Computed values

At the HSE06 on r2SCAN geometries level, a Zn atom (bonded to 3 O and 1 H; to 5 O without the defect; 1.69 Å from the defect) at an O vacancy holding one H (charge -1; as H on metal; the missing O was bonded to 1 Ga and 3 Zn; nearest metals Zn at 2.0 Å, Ga at 2.2 Å, Zn at 2.5 Å, Zn at 2.5 Å and Zn at 2.7 Å) in amorphous InGaZnO4 of low density (5.53 g/cm³) (remark: such values missed their lab check; a learned potential made the glass; it may ionize in a larger cell; metals trap two of the electrons, and in HSE06 such forms are almost never as stable as charge +1; the sign means little, as η is near 1) shows a ⁶⁷Zn quadrupole coupling constant (C_Q) of 19.0 MHz.
According to LAK on r2SCAN geometries, a Zn atom (bonded to 4 O; 3.41 Å from the defect) at interstitial H (charge -1; as H on metal; nearest metals In at 1.7 Å, Zn at 2.8 Å, In at 3.1 Å, Ga at 3.2 Å and Ga at 3.2 Å) in a-In–Ga–Zn–O with cation ratio In:Ga:Zn = 3:2:1 (remark: such values missed their lab check; a learned potential made the glass; usually not the lowest form at this charge) has a ⁶⁷Zn quadrupole coupling constant (C_Q) of 22.9 MHz.
According to LAK on r2SCAN geometries, a Zn atom (bonded to 4 O; 3.98 Å from the defect) at an O vacancy holding one H (charge +1; as H on metal; the missing O was bonded to 2 Ga and 1 Zn; nearest metals Ga at 1.7 Å, Zn at 1.8 Å, Ga at 3.0 Å, Zn at 3.5 Å and Zn at 3.5 Å) in amorphous Ga-Zn oxide (Ga:Zn = 1:5) (remark: such values missed their lab check; a learned potential made the glass; includes a lasting rearrangement of the glass) has a ⁶⁷Zn quadrupole coupling constant (C_Q) of 25.6 MHz.
According to r2SCAN, a Zn atom (bonded to 3 O; to 4 O without the defect; 1.43 Å from the defect) at an O vacancy (charge 0; the missing O was bonded to 1 Ga and 3 Zn; nearest metals Zn at 1.4 Å, Zn at 1.6 Å, Zn at 2.0 Å, Ga at 2.5 Å and Zn at 2.9 Å) in amorphous In-Ga-Zn oxide (In:Ga:Zn = 1:3:6) (remark: such values missed their lab check; a learned potential made the glass) has a ⁶⁷Zn quadrupole coupling constant (C_Q) of 16.6 MHz and a quadrupole asymmetry parameter η of 0.83.